Calculated properties

| Crystal | Symmetry | System | Functional | Result |
|---|---|---|---|---|
| YCI | - | two-dimensional crystal, +3% uniaxial strain along a shortest lattice vector, other dimensions held | PBE | mean distance to the nearest neighbour 2.264 Å; height between the outermost atoms 6.878 Å; shortest distance from C to its first shell of neighbours 1.325 Å; longest distance from C to its first shell of neighbours 1.325 Å |
| PbGe₂Te₃ | No. 164 | +1% biaxial strain in the (0001) plane, other dimensions held | PBE | mean distance to the nearest neighbour 3.077 Å; shortest distance from Ge to its first shell of neighbours 3.036 Å; longest distance from Ge to its first shell of neighbours 3.047 Å |